Computed values

Formula & Case & Theory & Remark & Result \\
\hline
aniline adsorbed on hydroxylated monoclinic HfO2(-111), with 2.3 terminal OH, 2.3 bridging OH and 2.3 H2O per nm² & intact molecule, surface coverage 0.76 nm^-2 & RPBE-D3//r2SCAN+rVV10 & not checked against measurements & Ead (negative values indicate attraction to the surface) -1.15 eV \\
SiH4 adsorbed on Ir(111) precovered with 3.1 acac per nm² & 1.61 nm² cell, acac: acetylacetonate & RPBE//rev-vdW-DF2 & the same calculation in rev-vdW-DF2 missed its lab check on clean surfaces; a pose with a barely broken bond is lower; an adsorbed state may be short-lived; it may split as it lands; the layer has a lower arrangement that the search missed; the search may have missed a lower arrangement of the layer & adsorption energy, with more negative values meaning stronger binding 0.18 eV \\
BuSH adsorbed on Si(111), with one H on each top Si atom & intact molecule, surface coverage 0.87 nm^-2 & HSE06-D3//r2SCAN+rVV10 & not checked against measurements & Ead (negative values indicate attraction to the surface) -0.45 eV \\
SiHBr3/W(110) & - & optB88-vdW//rev-vdW-DF2 & the same calculation in rev-vdW-DF2 missed its lab check; some starts fell apart, so it may be short-lived & adsorption energy, with more negative values meaning stronger binding -0.93 eV; formation energy relative to HBr(g), SiH4(g) and H2(g) -3.29 eV \\
SiH3Cl adsorbed on Si-terminated NiSi2(111) precovered with 3.3 (EtCp) per nm² & slab area 1.54 × 10⁻¹⁴ cm² per cell & r2SCAN+rVV10//rev-vdW-DF2 & the same calculation in rev-vdW-DF2 missed its lab check on clean surfaces; the layer has a lower arrangement that the search missed; the search may have missed a lower arrangement of the layer & adsorption energy, with more negative values meaning stronger binding -0.34 eV \\
SiCl4 adsorbed on fluorinated wurtzite ZnO(10-10), with 11.9 F per nm² & coverage 0.75 per nm², intact & ωB97M-V//r2SCAN+rVV10 & not checked against measurements; the surface is metastable, as it has a lower form; at best metastable, as a reacted form is lower in r2SCAN+rVV10 & Ead (negative values indicate attraction to the surface) -0.53 eV \\
N2O adsorbed on amorphous SiO2 with 4.1 OH per nm² & coverage 0.69 per nm², intact & RPBE-D3//r2SCAN+rVV10 & the same calculation in r2SCAN+rVV10 missed its lab check; one small patch, and a learned potential made the glass; the surface is metastable, as it has a lower form & Ead (negative values indicate attraction to the surface) -0.34 eV \\
HfCl4 on the Ge(100)-(2×1):H surface, one H on every dimer atom & intact molecule, surface coverage 0.78 nm^-2 & RPA+rSE@PBEsol//r2SCAN+rVV10 & not checked against measurements & Ead (negative values indicate attraction to the surface) -0.67 eV \\
atomic I adsorbed on Si-terminated TaSi2(10-12) precovered with 6.5 I per nm² & 1.53 nm² cell & r2SCAN+rVV10//rev-vdW-DF2 & the same calculation in rev-vdW-DF2 missed its lab check on clean surfaces; the search may have missed a lower arrangement of the layer & adsorption energy, with more negative values meaning stronger binding -1.24 eV \\
SiH4 adsorbed on Si-terminated Mo5Si3(110) & - & r2SCAN+rVV10//rev-vdW-DF2 & the same calculation in rev-vdW-DF2 missed its lab check; some starts fell apart, so it may be short-lived & adsorption energy, with more negative values meaning stronger binding -1.26 eV \\
HCl adsorbed on TiN(111) terminated by a complete O layer on the sites of the next N layer & intact molecule, surface coverage 1.08 nm^-2 & r2SCAN+rVV10 & not checked against measurements; an idealized termination & Ead (negative values indicate attraction to the surface) -0.19 eV \\
AlCl3 adsorbed on fluorinated α-Al2O3(0001), with 15.3 bridging F per nm² & coverage 0.73 per nm², intact & RPA@PBEsol//r2SCAN+rVV10 & not checked against measurements; counts from the monomer, though the vapour can be largely dimers & Ead (negative values indicate attraction to the surface) -0.23 eV \\
CpH adsorbed on Al-terminated γ-TiAl(110) & - & RPBE//rev-vdW-DF2 & the same calculation in rev-vdW-DF2 missed its lab check & adsorption energy, with more negative values meaning stronger binding 0.16 eV; formation energy with CH4(g) and H2(g) as reference states 6.66 eV \\
atomic F adsorbed on bare GaN(10-10) & coverage 1.01 per nm² & RPBE-D3//r2SCAN+rVV10 & not checked against measurements & Ead (negative values indicate attraction to the surface) -3.65 eV; E_ads (vs. ½ F2) -2.67 eV \\
Hf(NMe2)4 adsorbed on bare MgO(100) & intact molecule, surface coverage 0.71 nm^-2 & ωB97M-V//r2SCAN+rVV10 & not checked against measurements & Ead (negative values indicate attraction to the surface) -2.02 eV \\
Al(CH3)Cl2 on the Al/Sc-terminated (111) surface of Al3Sc & - & rev-vdW-DF2 & this method missed its lab check & adsorption energy, with more negative values meaning stronger binding -1.70 eV; formation energy relative to Al(s), CH4(g), HCl(g) and H2(g) -3.23 eV \\
RhCp(CO)2 adsorbed on Rh(111) precovered with 1.3 (Cp) per nm² & 1.57 nm² cell & optB88-vdW//rev-vdW-DF2 & the same calculation in rev-vdW-DF2 missed its lab check on clean surfaces; it may split as it lands & adsorption energy, with more negative values meaning stronger binding -3.28 eV \\
OH adsorbed on hydroxylated monoclinic ZrO2(-111), with 4.5 bridging OH per nm² & intact molecule, surface coverage 0.75 nm^-2 & RPBE-D3//r2SCAN+rVV10 & not checked against measurements & Ead (negative values indicate attraction to the surface) -1.35 eV \\
SiCl4 adsorbed on Mo(110) & - & rev-vdW-DF2 & this method missed its lab check & adsorption energy, with more negative values meaning stronger binding -0.67 eV; formation energy relative to HCl(g), SiH4(g) and H2(g) -3.82 eV \\
IrF5/IrSi(011), Si-terminated, axes b < a < c & - & optB88-vdW//rev-vdW-DF2 & the same calculation in rev-vdW-DF2 missed its lab check; some starts fell apart, so it may be short-lived & adsorption energy, with more negative values meaning stronger binding -5.86 eV; formation energy (reference species: Ir(s), HF(g), H2(g)) 0.09 eV \\
SiH4 adsorbed on the O-precovered (12.1 nm⁻²), Si-terminated (112) surface of tetragonal MoSi2 & slab area 1.24 × 10⁻¹⁴ cm² per cell & r2SCAN+rVV10//rev-vdW-DF2 & the same calculation in rev-vdW-DF2 missed its lab check on clean surfaces; the surface itself rearranges; the layer has a lower arrangement that the search missed; may include a further rebuilding of the surface & adsorption energy, with more negative values meaning stronger binding -0.43 eV \\
Pt(acac)2 adsorbed on Si-terminated PtSi(011) (axes b < a < c) & acac: acetylacetonate & RPBE//rev-vdW-DF2 & the same calculation in rev-vdW-DF2 missed its lab check & adsorption energy, with more negative values meaning stronger binding -0.41 eV; formation energy relative to Pt(s), CH4(g), H2O(g) and H2(g) 13.35 eV \\
In(CH3)3 adsorbed on the clean In0.5Ga0.5As(110) surface & intact molecule, surface coverage 0.69 nm^-2 & RPBE-D3//r2SCAN+rVV10 & the same calculation in r2SCAN+rVV10 missed its lab check; partly dissociated, with a bond stretched by over 18%; the alloy is an ordered stand-in & Ead (negative values indicate attraction to the surface) -1.15 eV \\
NEt3 adsorbed on bare Co(0001) & intact molecule, surface coverage 1.19 nm^-2 & rev-vdW-DF2 & the same calculation in r2SCAN+rVV10 missed its lab check & Ead (negative values indicate attraction to the surface) -0.91 eV \\